DFT results

Compound, Symmetry, Case, Functional, Result, experimental value
trigonal TiSnS4, P-3m1, -0.8% biaxial strain in the (0001) plane, LDA, lowest optical phonon at the zone centre (negative if imaginary) 35.24 cm⁻¹, -
hexagonal zirconium mononitride (ZrN), P63/mmc, -, r2SCAN, lowest optical phonon at the zone centre (negative if imaginary) 174.4 cm⁻¹, -
cubic barium boride (BaB6), Pm-3m, +3% biaxial strain in the (111) plane, PET-OMat-S (machine-learned potential), lowest optical phonon at the zone centre (negative if imaginary) 145.9 cm⁻¹, -
CuAu-type InGaP2, -, -, GFN1-xTB (tight binding), lowest optical phonon at the zone centre (negative if imaginary) 69.24 cm⁻¹, -
orthorhombic Fe3CoPt3Ni5, Pmmm, -, EAM (force field), lowest optical phonon at the zone centre (negative if imaginary) 75.70 cm⁻¹, -
cubic OsGe, P213, -, PBEsol, lowest optical phonon at the zone centre (negative if imaginary) 94.92 cm⁻¹, -
orthorhombic MgZnO2, Pmn21, -3% uniaxial strain along [010], MACE-MPA-0 (machine-learned potential), lowest optical phonon at the zone centre (negative if imaginary) 106.6 cm⁻¹, -
SnPtSe2S2, -, "2D slab, +3% biaxial strain in its plane", MACE-MPA-0+D3(BJ) (machine-learned potential), lowest optical phonon at the zone centre (negative if imaginary) 82.14 cm⁻¹, -
monoclinic Li3Mg2Bi2, C2/m, -, PET-MAD-S 1.6 (machine-learned potential), lowest optical phonon at the zone centre (negative if imaginary) 49.47 cm⁻¹, -
rutile stannic oxide, -, -3% uniaxial strain along [001], SevenNet-0 (machine-learned potential), lowest optical phonon at the zone centre (negative if imaginary) 103.2 cm⁻¹, -
rhombohedral GaBN2, R3m, -, PBEsol, lowest optical phonon at the zone centre (negative if imaginary) 260.2 cm⁻¹; mean electronic relative permittivity 5.444; long-wavelength refractive index (mean over directions) 2.333; birefringence (extraordinary less ordinary index) 0.052, -
wurtzite MgO, P63mc, "+2% biaxial strain in the (10-10) plane, other dimensions held", PET-OMAD-S (machine-learned potential), lowest optical phonon at the zone centre (negative if imaginary) 178.8 cm⁻¹, -
rhombohedral elemental antimony, -, at 1.5 GPa, PBE+D3(BJ), lowest optical phonon at the zone centre (negative if imaginary) 89.35 cm⁻¹, -
Mo3Pd, Pm-3m, on the lattice of Mo3Ni, EAM (force field), lowest optical phonon at the zone centre (negative if imaginary) 132.4 cm⁻¹, -
trigonal GaVCGe, P3m1, -, MACE-MPA-0 (machine-learned potential), lowest optical phonon at the zone centre (negative if imaginary) 34.98 cm⁻¹, -
orthorhombic Sn2N2S, Immm, -, revPBE, lowest optical phonon at the zone centre (negative if imaginary) -75.16 cm⁻¹, -
Sb2V2P3Cl3, Pmm2, -, SevenNet-l3i5 (machine-learned potential), lowest optical phonon at the zone centre (negative if imaginary) -67.65 cm⁻¹, -
rhombohedral ScInSe2Te, R3m, -, PET-OMat-S+D3(BJ) (machine-learned potential), lowest optical phonon at the zone centre (negative if imaginary) 26.29 cm⁻¹, -
orthorhombic FeCoAu, Pmm2, -, EAM (force field), lowest optical phonon at the zone centre (negative if imaginary) 48.88 cm⁻¹, -
cubic SrTaSbO6, F-43m, -, SevenNet-0+D3(BJ) (machine-learned potential), lowest optical phonon at the zone centre (negative if imaginary) -86.97 cm⁻¹, -
chalcopyrite copper indium selenide, I-42d, -3% uniaxial strain along [001], MACE-MPA-0+D3(BJ) (machine-learned potential), lowest optical phonon at the zone centre (negative if imaginary) 51.36 cm⁻¹, -
tetragonal CdZn4S5, I-4m2, -, Stillinger-Weber (force field), lowest optical phonon at the zone centre (negative if imaginary) 55.95 cm⁻¹, -
platinum(IV) oxide (PtO2), -, "2D slab, -0.8% biaxial strain in its plane", PW91, lowest optical phonon at the zone centre (negative if imaginary) 497.0 cm⁻¹, -
rhombohedral PbMgSeTe, R3m, on the lattice of PbCdSeTe, PBEsol, lowest optical phonon at the zone centre (negative if imaginary) 59.12 cm⁻¹, -
tetragonal Pt4CuAl10, I4/mmm, -, SevenNet-l3i5 (machine-learned potential), lowest optical phonon at the zone centre (negative if imaginary) 33.35 cm⁻¹, -
rhombohedral barium fluorogermanate (BaGeF6), R-3m, +0.8% biaxial strain in the (0001) plane, PBE, lowest optical phonon at the zone centre (negative if imaginary) 40.86 cm⁻¹, -
tetragonal ZrWO5, I4mm, -, PET-OMAD-S (machine-learned potential), lowest optical phonon at the zone centre (negative if imaginary) -161.8 cm⁻¹, -
tetragonal YSc2InN4, I-4m2, "+2% biaxial strain in the (001) plane, other dimensions held", PBE, lowest optical phonon at the zone centre (negative if imaginary) 46.98 cm⁻¹, -
trigonal CrTiVN3, P-3m1, -, PET-OMat-S (machine-learned potential), lowest optical phonon at the zone centre (negative if imaginary) 99.98 cm⁻¹, -
GeO, -, sheet, PBE, lowest optical phonon at the zone centre (negative if imaginary) 109.3 cm⁻¹, -
HfO2, I41/amd, on the lattice of TiO2, PBE, lowest optical phonon at the zone centre (negative if imaginary) -150.3 cm⁻¹; mean electronic relative permittivity 4.176; long-wavelength refractive index (mean over directions) 2.043; birefringence (extraordinary less ordinary index) -0.061, "unstrained HfO2 (phase not stated): electronic permittivity 4 (from refractive index squared), refractive index 2.08 (at 480 nm)"
In4NP2As, R3m, -, PBE, lowest optical phonon at the zone centre (negative if imaginary) 36.01 cm⁻¹, -